Computed values

Task: estimate the transition-state theory on HSE06-D3(BJ)//r²SCAN+rVV10 with a ωB97M-V cluster correction result for the etch step (*Ge)2GeCl2 + HCl(g) → (*Ge)GeCl3 + *GeH (HCl breaking the Ge-Ge back bond; once the site has reacted with 1 Cl2) on Si0.5Ge0.5(100)-(2×1) slab with every dimer atom bonded to a single Cl (at a site where one Ge atom starts bonded to Cl at 2.14, Cl at 2.25, Ge at 2.43, Ge at 2.53 Å, 1.22 nm² cell) (remark: r2SCAN+rVV10 missed its lab check on barriers; includes the strain of a crowded layer; one random arrangement of the alloy).
Answer: common logarithm of the reaction frequency per free site in s⁻¹ at 25 °C, gas supplied at 1 Torr -16.4, common logarithm of the reaction frequency per free site in s⁻¹ at 250 °C, gas supplied at 1 Torr -7.9, common logarithm of the reaction frequency per free site in s⁻¹ at 600 °C, gas supplied at 1 Torr -3.2, log10 of the kinetic constant in s⁻¹ for the adsorbed molecule passing over the barrier at 25 °C -11.3, log10 of the kinetic constant in s⁻¹ for the adsorbed molecule passing over the barrier at 250 °C -1.2 and log10 of the kinetic constant in s⁻¹ for the adsorbed molecule passing over the barrier at 600 °C 4.2

Q: What does transition-state theory on HSE06-D3(BJ)//r²SCAN+rVV10 with a ωB97M-V cluster correction give for the reaction PH3(g) → PH2* + H* (dissociative adsorption) at the two atoms of the upper terrace's last dimer (bare Si and bare Si) on otherwise H-covered Si(001)-2×1 with rebonded SB steps (4.73 nm² cell) (remark: r2SCAN+rVV10 missed its lab check on barriers)?
A: The log10 of the number of barrier crossings per second per free site from the gas at 1 Torr, 400 °C is 3.0, the log10 of the number of barrier crossings per second per free site from the gas at 1 Torr, 600 °C is 2.9, the log10 of the number of barrier crossings per second per free site from the gas at 1 Torr, 800 °C is 2.9, the log10 of the number of barrier crossings per second per free site from the gas at 1 Torr, 1000 °C is 2.9, the log10[k(400 °C)/s⁻¹], starting from the adsorbed state is 7.3 and the log10[k(600 °C)/s⁻¹], starting from the adsorbed state is 8.5.